Within harmonic transition-state theory on rev-vdW-DF2, the reaction MoO2Br2* → MoOBr2* + O* on Mo(321) precovered with 10.8 O per nm² (1.11 nm² cell) (remark: this method missed its lab check on clean surfaces' barriers; the barrier may be too high, as the path starts above the reactants' lowest state; the saddle has no imaginary mode on a rigid slab; the surface itself rearranges; the layer rearranges into a higher form than its reference, and a lower one may exist; may be too fast, as any rise to the separated fragments isn't counted) is found to have a log₁₀ of the reaction probability per gas-surface collision at 300 °C, without blocking by the layer of 0.0.
Within harmonic transition-state theory on r²SCAN+rVV10//rev-vdW-DF2, the reaction Ru(CH2CHCHCH2)(PhEt)* → Ru(CH2CHCHCH)(PhEt)* + H* on Ru(10-15) precovered with 1.2 PhEt per nm² (1.69 nm² cell, PhEt: ethylbenzene) (remark: the same calculation in rev-vdW-DF2 missed its lab check on clean surfaces' barriers; may be too fast, as any rise to the separated fragments isn't counted) is found to have a log₁₀ of the reaction probability per gas-surface collision at 300 °C, without blocking by the layer of 0.0.